Calculated properties

crystal & symmetry & functional & remark & formation energy from the elements [eV per atom] \\
\hline
monoclinic Sn2SiGe2 & Cm, monoclinic & rev-vdW-DF2 & doubtful: it includes the strain energy of another functional's geometry & 0.1 \\
monoclinic SrY2Ni4Ga2 & C2/m, monoclinic & r²SCAN+rVV10 & - & -0.5 \\